DFT results

| compound | system | theory | remark | change in work function on adsorption (ΔΦ) [eV] | absolute value of the Hirshfeld magnetic moment on the adsorbate [Bohr magnetons] |
|---|---|---|---|---|---|
| Ti(0001) with adsorbed CF₄ and no other surface species or termination layer | coverage 0.84 per nm², intact | r²SCAN+rVV10 | the program warned about an electronic state; the slab's magnetism is unchecked; the slab's magnetism is probably much exaggerated | -0.10 | 0.07 |